At the HISS level, Al₅CoRh₄ in P4/mmm shows a calculated band gap of 0.0 eV. At the HSEsol level, CdMgS₂ in Pna2₁ shows a calculated band gap of 3.2 eV. At the r²SCAN+rVV10 level, the (11-20) surface of KN3 in R-3m (6.2 Å film) shows a calculated band gap of 4.2 eV. According to hybrid DFT (HSE06), a nanosheet of CoTeI in Pmmn (1-layer-thick film) has a calculated band gap of 0.0 eV.